crystal  case  method  remark  C_Q(¹⁷O) [MHz]
a-InGaZnO4 (cooling rate 270 K/ps)  O atom (bonded to 2 Ga and 1 Zn; 2.64 Å from the defect) at an O vacancy holding one H (charge +1; as H on metal; the missing O was bonded to 2 In and 1 Ga; nearest metals Ga at 1.5 Å, In at 2.2 Å, In at 2.7 Å, Ga at 3.5 Å and Ga at 3.6 Å)  HSE06 on r2SCAN geometries  such values missed their lab check; a learned potential made the glass  5.79